DFT results

compound, case, method, remark, Em along [1 0 1] [eV]
ZrO2, "Sn migration by the interstitial mechanism, monoclinic, charge +4", r²SCAN, this method missed its lab check, 2.27